| formula | space group | case | measured | functional | remark | result |
|---|---|---|---|---|---|---|
| chalcopyrite lithium indium telluride | I-42d | - | - | DFT-PBEsol | - | lowest optical-branch frequency at the BZ center (negative for an imaginary mode) 38.31 cm^-1; average high-frequency dielectric constant 7.346; polarization-averaged long-wavelength refractive index 2.710 |
| dolomite CaMgC2O6 | R-3 | uniaxial [11-20] strain of +0.8% | unstrained CaMgC2O6 (dolomite, R-3): refractive index = 1.64 (orientation-averaged, visible, relative to air) | DFT-r2SCAN | - | lowest optical-branch frequency at the BZ center (negative for an imaginary mode) 151.5 cm^-1; average high-frequency dielectric constant 2.656; polarization-averaged long-wavelength refractive index 1.630 |
| tetragonal K2IrCl2Br4 | I4/mmm | - | - | SevenNet-0 (machine-learned potential) | - | lowest optical-branch frequency at the BZ center (negative for an imaginary mode) -34.55 cm^-1 |
| orthorhombic Ta2Pd2GeSi | Pmc2_1 | - | - | MACE-MPA-0 (machine-learned potential) | - | lowest optical-branch frequency at the BZ center (negative for an imaginary mode) 72.15 cm^-1 |
| AgH | P63mc | - | - | optB88-vdW | - | lowest optical-branch frequency at the BZ center (negative for an imaginary mode) 53.12 cm^-1 |
| orthorhombic Pd6AuCu2Sn3 | Pmmm | - | - | SevenNet-0 (machine-learned potential) | - | lowest optical-branch frequency at the BZ center (negative for an imaginary mode) 27.01 cm^-1 |
| LiNi2Al | P4/mmm | - | - | DFT-HSE06 | - | lowest optical-branch frequency at the BZ center (negative for an imaginary mode) 174.7 cm^-1 |
| GdCoAl2 | Cmmm | - | - | MACE-MPA-0 (machine-learned potential) | - | lowest optical-branch frequency at the BZ center (negative for an imaginary mode) 61.67 cm^-1 |
| orthorhombic RePd5 | Cmmm | - | - | DFT-PBEsol | - | lowest optical-branch frequency at the BZ center (negative for an imaginary mode) 118.6 cm^-1 |
| tetragonal LuCuCoP2 | I-4m2 | - | - | PET-OMat-S (machine-learned potential) | - | lowest optical-branch frequency at the BZ center (negative for an imaginary mode) 112.6 cm^-1 |
| C4H12Br4FeP | F-43m | -1% biaxial strain in the (001) plane | - | SevenNet-l3i5+D3(BJ) (machine-learned potential) | - | lowest optical-branch frequency at the BZ center (negative for an imaginary mode) 38.64 cm^-1 |
| rhombohedral Au2AlInO4 | R-3m | - | - | DFT-PBEsol | - | lowest optical-branch frequency at the BZ center (negative for an imaginary mode) 45.40 cm^-1 |
| orthorhombic Pt10GaPb | Pmmm | - | - | PET-MAD-S 1.6 (machine-learned potential) | - | lowest optical-branch frequency at the BZ center (negative for an imaginary mode) 36.74 cm^-1 |
| hexagonal LaCuIn | P6_3/mmc | - | - | PET-MAD-S 1.6 (machine-learned potential) | - | lowest optical-branch frequency at the BZ center (negative for an imaginary mode) -38.15 cm^-1 |
| tetragonal UPdSb2 | P4/nmm | - | - | PET-OMat-S (machine-learned potential) | not the ground state | lowest optical-branch frequency at the BZ center (negative for an imaginary mode) 47.66 cm^-1 |
| rhombohedral Hg4Se3Te | R3m | - | - | Stillinger-Weber (force field) | - | lowest optical-branch frequency at the BZ center (negative for an imaginary mode) 28.85 cm^-1 |
| RbB3S5 | P1 | - | - | PET-OMat-S (machine-learned potential) | - | lowest optical-branch frequency at the BZ center (negative for an imaginary mode) 51.65 cm^-1 |
| tetragonal NdZnIn3 | I4mm | - | - | PET-OMat-S (machine-learned potential) | - | lowest optical-branch frequency at the BZ center (negative for an imaginary mode) 17.53 cm^-1 |
| cubic ZrCo7 | Fm-3m | - | - | DFT-PBEsol | - | lowest optical-branch frequency at the BZ center (negative for an imaginary mode) 74.76 cm^-1 |
| Ag2HgSiSSe3 | Cm | - | - | MACE-MPA-0 (machine-learned potential) | - | lowest optical-branch frequency at the BZ center (negative for an imaginary mode) 24.98 cm^-1 |
| rhombohedral Pb2SSe | R3m | - | - | rVV10 | - | lowest optical-branch frequency at the BZ center (negative for an imaginary mode) 39.42 cm^-1 |
| tetragonal K3NbO4 | I-42m | - | - | SevenNet-l3i5 (machine-learned potential) | - | lowest optical-branch frequency at the BZ center (negative for an imaginary mode) 84.78 cm^-1 |
| tetragonal Co2Pb3 | P-4c2 | - | - | SevenNet-0 (machine-learned potential) | - | lowest optical-branch frequency at the BZ center (negative for an imaginary mode) -59.99 cm^-1 |
| Ti3ZrRu4 | C2/m | - | - | MACE-MPA-0 (machine-learned potential) | - | lowest optical-branch frequency at the BZ center (negative for an imaginary mode) 97.42 cm^-1 |